First-principles data

Al8CoNi7 [Pmmm] by LAK => calculated Eg 0.00 eV